Ni2TiGa (P6_3/mmc, #194) by DFT (r2SCAN) -> shortest Ni–Ga bond length 2.39 Å, shortest Ni–Ti bond length 2.56 Å
UCm2N4 (Pbam, #55) by DFT (r2SCAN) -> largest local spin moment inside an integration sphere 6.34 Bohr magnetons, altermagnetic stabilisation energy, min E_other − min E_AM -4.2 meV per magnetic atom
BiInO3 (Pcca, #54) by r2SCAN + SOC -> valence-band spin splitting 0.00 meV, k-linear spin-splitting coefficient of the valence band 0.00 eV Å, spin splitting Δ_CB 0.00 meV, spin-splitting coefficient α_CB 0.00 eV Å
Y8Si3Te4Se (R-3m) by r2SCAN+rVV10 -> product of resistivity and electron mean free path along the least favourable axis 35.3 ×10⁻¹⁶ Ω m²